First-principles data

compound  space group  system  theory  remark  result  observed
Li2CdSiGe2  R3m  Zn substituting for Li (site 2 of 2), 1 in 8  PBEsol  -  substitution energy 1.13 eV  -
Sn2S3Se  Cm  sheet, 2 layers  r2SCAN+D3(BJ)  -  cleavage energy Ecl 0.30 J/m^2  -
YSc4N5  R-3m  C substituting for N (site 2 of 3), 1 in 15  PBEsol  doubtful: it includes the strain energy of another functional's geometry  substitution energy 4.46 eV  -
Zn4S3Se  #8  (010) surface plane, 7.8 Å thin film  MACE-MPA-0 (machine-learned potential)  -  surface energy 0.39 J/m^2  -
GeSiO4  #47  neutral antisite Si on the Ge sublattice (SiGe) (site 2 of 2), pure-element reservoirs, 36-atom supercell  PBE+D3  doubtful: it includes the strain energy of another functional's geometry  E_f -3.46 eV  -
ZrAsBr  P3m1  sheet, 1 layer  optB88-vdW  doubtful  electron affinity (EA) 3.82 eV  -
Hf2GeSiO8  #82  neutral Hf vacancy (VHf) (site 2 of 2), cell size N_atoms = 24  PW91  -  net spin magnetic moment per cell 4 μ_B; highest spin magnetic moment among all atomic sites 0.614 μ_B  -
galena (PbS)  #225  (001) surface plane, 11.8 Å thin film  PBEsol  -  electron affinity (EA) 3.31 eV  PbS (Fm-3m): electron affinity 4.6 eV (300 K)
HfTiC  #65  (100) surface plane, 3.5 Å thin film  MACE-MPA-0 (machine-learned potential)  -  surface energy 2.00 J/m^2  -
Pd6GeSi2  #143  neutral antisite Ge on the Si sublattice (GeSi) (site 2 of 2), pure-element reservoirs, 27-atom supercell  AM05  doubtful: it includes the strain energy of another functional's geometry  E_f 0.64 eV  -
AgAuSSe  #160  -  PW91  doubtful: it includes the strain energy of another functional's geometry  E_form 0.14 eV atom⁻¹  -
RuRhAl2  #123  (110) surface plane, 6.3 Å thin film  PBE  -  theoretical band-gap energy 0.00 eV  -